Calculated properties

We ran r2SCAN on HSE06 geometries on Ti on Hf's site next to interstitial O in HfO2 (Pca21) (charge +1, spin 1/2, about C1 symmetry, nucleus: O with 3 Hf at 2.05 to 2.13 Å and 1 Ti at 2.70 Å, 2.52 Å from the atom with the most spin) (remark: this charge is never the stable one; the electron may be partly the host's own; in a test radical the isotropic part was over 25% off the all-electron value) and found that its ¹⁷O A_iso is -9.79 MHz and its ¹⁷O anisotropic hfi parameter (A∥ − a)/2 is -5.50 MHz.
When gaseous GaCl3(thf) (name: trichloro(tetrahydrofuran)gallium) is calculated with G0W0@ωB97X-D3(BJ)//ωB97X-D3(BJ) (remark: not checked against measurements), the ionisation energy of occupied level 14, counted from the highest, degenerate levels grouped is 18.3 eV, the ionisation energy of occupied level 15, counted from the highest, degenerate levels grouped is 18.6 eV, the ionisation energy of occupied level 16, counted from the highest, degenerate levels grouped is 21.0 eV, the ionisation energy of occupied level 17, counted from the highest, degenerate levels grouped is 21.1 eV, the ionisation energy of occupied level 18, counted from the highest, degenerate levels grouped is 24.1 eV and the ionisation energy of occupied level 19, counted from the highest, degenerate levels grouped is 24.7 eV.
We ran harmonic transition-state theory on optB88-vdW//rev-vdW-DF2 on the reaction Ru(dmbd)(CO)3* + O* → Ru(CH3C(CH)C(CH2)CH3)(CO)3* + OH* on Ru(10-15) precovered with 5.9 O per nm² (1.69 nm² cell, dmbd: 2,3-dimethylbutadiene) (remark: the same calculation in rev-vdW-DF2 missed its lab check on clean surfaces' barriers; the layer rearranges into a higher form than its reference, and a lower one may exist; the search may have missed a lower arrangement of the layer; only an estimate, as no saddle converged; may be too fast, as any rise to the separated fragments isn't counted) and found that its log₁₀(k1/s⁻¹), forward step, per site with θ = 1 for each adsorbed reactant, T = 200 °C is -5.9, its log₁₀(k1/s⁻¹), forward step, per site with θ = 1 for each adsorbed reactant, T = 300 °C is -2.5 and its log₁₀(k1/s⁻¹), forward step, per site with θ = 1 for each adsorbed reactant, T = 400 °C is 0.0.
When a C atom (in a molecule with no bond to the surface; bonded to 3 H and N; one of 2 alike) of intact adsorbed 1,3-dimethylimidazol-2-ylidene on Si(100)-(2×1), with one OH and one H on each dimer, and every OH on the same side of the row (coverage 0.85 per nm²) is calculated with PBEsol ΔSCF on r2SCAN+rVV10 geometries (remark: not checked against measurements; the surface is metastable, as it has a lower form; at best metastable, as a reacted form is lower), the core-level C 1s binding-energy shift (relative to C bonded to 3 H and N in gaseous IMe) is -0.31 eV.
We ran r2SCAN ΔSCF on r2SCAN+rVV10 geometries on a surface O atom (bonded to 3 Zn, and to In of the adsorbate; level with the adsorbate-free surface's top heavy atom; one of 2 alike) beside the adsorbed product of the step O-H* + O-InMe2* → (O)2InMe* + CH4 (earlier: InMe3 binds at O-H and loses Me as CH4) on hydroxylated wurtzite ZnO(0001), with 5.6 bridging OH per nm² (coverage 0.92 per nm²) (remark: its lab check passed, but had no case like this; the slab has an unscreened polarization field; the product may have lower forms) and found that its final-state contribution to the O 1s core-level shift relative to the substrate peak is -0.14 eV.
When the magnesium–hafnium complex (Mg_Si–Hf_Si) in alpha-quartz silica (P3_221, #154) (energetically preferred configuration in each charge state) is calculated with HSE06 (remark: the supercell may bias an open shell's anisotropy; depends on the cell's size; not checked against measurements), the change in defect formation energy at -1.5% volumetric strain under hydrostatic deformation, charge state -1, Fermi level at the VBM is 97 meV, the change in defect formation energy at +1.5% volumetric strain under hydrostatic deformation, charge state -1, Fermi level at the VBM is -98 meV, the strain-induced shift in formation energy under -2% in-plane biaxial strain on (001), q = -1, EF = E_VBM is 350 meV, the strain-induced shift in formation energy under +2% in-plane biaxial strain on (001), q = -1, EF = E_VBM is -353 meV, the strain-induced shift in formation energy for the lowest-energy defect orientation, uniaxial stress along [100], -1% strain, q = -1, EF = E_VBM is 60 meV and the strain-induced shift in formation energy for the lowest-energy defect orientation, uniaxial stress along [100], +1% strain, q = -1, EF = E_VBM is -141 meV.
When platinum diffusing interstitially in titanium monosilicide (Pnma, #62) (b < c < a) is calculated with r2SCAN, the Q_Bader(Pt), lowest-energy state is -2.34 e, the Pt magnetic moment in the lowest-energy configuration is 0 μ_B, the ground-state relaxation volume is 23.8 Å^3, the closest Pt-Si contact in the lowest-energy structure is 2.25 Å and the closest Pt-Ti contact in the lowest-energy structure is 2.65 Å.
When a carbon atom occupying a lanthanum lattice site in hexagonal lanthanum oxide (charge +1, at a 4-fold site of O, 4-fold site of O and a 4-fold site of O, C1 symmetry, atom: the defect's C, with 3 O as neighbours) is calculated with r2SCAN (remark: the structure may be metastable in r2SCAN), the Einstein wavenumber ν̃_E in the stiffest direction with the remaining atoms held fixed is 1181 cm-1, the Einstein wavenumber along the intermediate principal axis (all other atoms fixed) is 1162 cm-1 and the lowest principal Einstein frequency of the atom with the rest of the lattice held fixed is 750 cm-1.
We ran transition-state theory on PBEsol with r2SCAN+rVV10's prefactor on a single W adatom at a B step (with a triangular microfacet) of Ir(111) (remark: the same calculation in r2SCAN+rVV10 missed its lab check on barriers; the adatom is metastable, as it's lower once it enters or rearranges the surface; the prefactor is assumed, and may be tenfold off) and found that its step-down rate per path via exchange with a step-edge atom at 25 °C is 1.1e+06 s⁻¹, its step-down rate per path via exchange with a step-edge atom at 100 °C is 2.2e+07 s⁻¹, its step-down rate per path via exchange with a step-edge atom at 250 °C is 6.6e+08 s⁻¹ and its step-down rate per path via exchange with a step-edge atom at 400 °C is 4.3e+09 s⁻¹.
We ran r2SCAN+rVV10 on the reaction H(surface) + HCl(g) → Cl(surface) + H2(g) on diamond(111), with one H on each top C atom, after replacing 18.3 H per nm² by Cl (surface unit cell of 0.88 nm²) (remark: this method missed its lab check on metals; a rebuilt layer, which a real surface needn't reach) and found that its coverage-averaged reaction energy, 0 → this coverage is 2.09 eV and its incremental reaction energy, averaged from 13.7 per nm² up to this coverage is 2.04 eV.
We ran transition-state theory on RPBE with r2SCAN+rVV10's prefactor on an isolated Cu adatom on Au(111) under 3% biaxial tensile strain (remark: not checked against measurements; only a scale, as the barrier is under 3 kT) and found that its hopping rate per path in the easiest direction at 100 °C is 2.7e+11 s⁻¹, its hopping rate per path in the easiest direction at 250 °C is 5.4e+11 s⁻¹ and its hopping rate per path in the easiest direction at 400 °C is 8e+11 s⁻¹.
We ran G0W0@ωB97X-D3(BJ)//ωB97X-D3(BJ) on gaseous SnMe(NMe2)3 (name: tris(dimethylamido)(methyl)tin) (remark: not checked against measurements) and found that its ionisation energy of occupied level 8, counted from the highest, degenerate levels grouped is 13.6 eV, its ionisation energy of occupied level 9, counted from the highest, degenerate levels grouped is 14.3 eV, its ionisation energy of occupied level 10, counted from the highest, degenerate levels grouped is 14.7 eV, its ionisation energy of occupied level 11, counted from the highest, degenerate levels grouped is 14.7 eV, its ionisation energy of occupied level 12, counted from the highest, degenerate levels grouped is 15.2 eV and its ionisation energy of occupied level 13, counted from the highest, degenerate levels grouped is 15.6 eV.
We ran LAK with a full core hole on r2SCAN geometries on the O atom (of those within 4 Å) whose 1s level changes most at an O vacancy (charge +2) in amorphous InGaO_x (In/Ga = 1/1) (remark: such values missed their lab check; a learned potential made the glass; some sites aren't minima in HSE06; some sites include a lasting rearrangement of the glass) and found that its average shift in the center of gravity of the O K-edge absorption spectrum relative to the same atom without the defect (38 sites) is -0.08 eV, its shift in the center of gravity of the O K-edge absorption spectrum relative to the same atom in the defect-free structure, lowest value among 38 sites is -0.57 eV, its defect-induced shift of the O K-edge XAS centroid for the same atom (highest of 38 sites) is 0.59 eV, its spread (1 s.d.) of the shift in the centre of gravity of the O K-edge absorption among 38 sites is 0.26 eV, its site-averaged oxygen K-edge X-ray absorption centroid shift (10 sites bonded to 2 indium and 1 gallium atoms, each referenced to the same atom without the defect) is -0.09 eV and its site-averaged oxygen K-edge X-ray absorption centroid shift (3 sites bonded to 2 indium and 2 gallium atoms, each referenced to the same atom without the defect) is -0.23 eV.
We ran RPBE + harmonic transition-state theory on rescaled rev-vdW-DF2 geometries and vibrations on inward diffusion of B at the Al/Ru-terminated RuAl(110) surface (1.3 B atoms/nm², from its most stable site on the surface to that up to 2.15 Å deep) (remark: not checked against measurements) and found that its base-10 logarithm of the rate constant in s⁻¹ at 200 °C is 3.8, its base-10 logarithm of the rate constant in s⁻¹ at 300 °C is 5.4 and its base-10 logarithm of the rate constant in s⁻¹ at 400 °C is 6.5.
We ran transition-state theory on RPBE with PBEsol's prefactor on a single Hf adatom at a close-packed step of Nb(110) (remark: the same calculation in r2SCAN+rVV10 missed its lab check on barriers; the slab's magnetism may be an artefact) and found that its periphery-diffusion hopping rate per path along the foot of the step at 25 °C is 4.8e+06 s⁻¹, its periphery-diffusion hopping rate per path along the foot of the step at 100 °C is 6.2e+07 s⁻¹, its periphery-diffusion hopping rate per path along the foot of the step at 250 °C is 1.1e+09 s⁻¹ and its periphery-diffusion hopping rate per path along the foot of the step at 400 °C is 5.8e+09 s⁻¹.
When an intermediate in the insertion MoOCl3(g) + SiF2(g) → MoO(SiClF2)Cl2(g) (doublet, with both the old and the new bonds) is calculated with r2SCAN-D4//ωB97X-D3(BJ) (remark: not checked against measurements), the enthalpy relative to the separated reactants at 298 K is -123.1 kJ/mol.
When a rhenium atom occupying an aluminum lattice site in Al3GaP4 (P-43m, #215) (chemically ordered alloy, elemental reservoirs (Δμi = 0 for all species)) is calculated with HSE06 (remark: a hybrid suits this metal reservoir poorly; not checked against measurements), the midgap formation energy is 3.35 eV, the most stable charge state with the Fermi level at midgap is 0.00 e, the formation energy in the +2 charge state with the Fermi level at the valence band maximum is 2.28 eV, the formation energy in the +1 charge state with the Fermi level at the valence band maximum is 2.48 eV, the formation energy in the 0 charge state with the Fermi level at the valence band maximum is 3.35 eV and the formation energy in the -1 charge state with the Fermi level at the valence band maximum is 5.46 eV.
When the sulfur–lithium complex (S_N–Li_Al) in wurtzite aluminum nitride (P6_3mc, #186) (charge +2, spin 3/2, about C3v symmetry, nucleus: Li with 4 N at 2.05 to 2.19 Å, 1 S at 2.30 Å and 3 Al at 2.58 Å, part of the defect, 2.05 Å from the atom with the most spin) is calculated with PBEsol on HSE06 geometries (remark: the ground state is unsure), the contact hyperfine coupling to the lithium-7 nucleus is 5.20 MHz, the dipolar HFCC A_dip of ⁷Li (A∥ = A_iso + 2A_dip) is -1.35 MHz, the CQ(⁷Li) is -0.05 MHz and the spin density integrated over the atom's Voronoi cell is 0.082 electrons.
When diffusion of the pair of substitutional S and a vacancy on Ti sites along the (011) twin boundary in C54 TiSi2 (with a the shortest axis and c the longest) is calculated with PBEsol (remark: not checked against measurements; a path might leave an antisite behind; the defect's lowest form includes an antisite, and might come apart), the lowest-direction migration energy relative to bulk is -0.09 eV and the migration barrier in the easiest direction minus the bulk's, plus the segregation energy is -0.59 eV.
We ran r2SCAN+rVV10 on wurtzite AlN with Mg on 12.5% of the cation sites and W on 4.17% of the cation sites (stress-free, one quasi-random Al40Mg6W2N48 cell, uniform polarization reversal through the layered hexagonal structure) and found that its V‡ per cation site is 20.38 Å^3, its c/a (TS) is 1.309 and its calculated energy band gap (at the transition state) is 1.17 eV.
When the etch step (*GeH)(*Si)2SiH + Cl2(g) → (*Si)2SiHCl + *GeHCl (Cl2 breaking the Si-Ge dimer bond) on Si0.5Ge0.5(100)-(2×1):H (one H per dimer atom) (initial d(Si–H) = 1.49 Å, d(Si–Si) = 2.35 and 2.36 Å, d(Si–Ge) = 2.46 Å at the reacting Si, 2.46 Å bond cleaved, 1.22 nm² supercell) is calculated with r2SCAN+rVV10 (remark: one random arrangement of the alloy; the molecule's second half may instead land elsewhere or escape), the ΔZPE of reaction, from isolated reactants to product is 0.05 eV.
We ran binary-encounter-Bethe (BEB) theory on Hartree-Fock orbitals with an ωB97M-V threshold on gaseous GaH2(hmds) (name: (bis(trimethylsilyl)amido)dihydridogallium) (remark: not checked against measurements) and found that its total cross section for ionization by electron impact at 70 eV is 28.7 Å², its total cross section for ionization by electron impact at 100 eV is 27.8 Å², its total cross section for ionization by electron impact at 200 eV is 21.9 Å², its total cross section for ionization by electron impact at 500 eV is 12.9 Å² and its total cross section for ionization by electron impact at 1000 eV is 7.85 Å².
When C on N's site next to O on N's site in h-BN (P63/mmc) (at the measured lattice, charge +1, spin 1/2, about Cs symmetry, nucleus: O with 3 B at 1.47 to 1.50 Å, part of the defect, 2.54 Å from the atom with the most spin) is calculated with DD-PBE0 on HSE06 geometries, the ¹⁷O A_iso is 0.34 MHz, the ¹⁷O anisotropic hfi parameter (A∥ − a)/2 is -1.06 MHz, the eQV_zz/h at the ¹⁷O nucleus is 5.10 MHz and the spin density integrated over the atom's Voronoi cell is 0.006 electrons.
When the gas-phase ligand exchange TiHF3 + AlH3 → TiH2F2 + AlH2F is calculated with r2SCAN-D4//ωB97X-D3(BJ) (remark: not checked against measurements), the H(products) − H(reactants) at 298 K is 39.5 kJ/mol.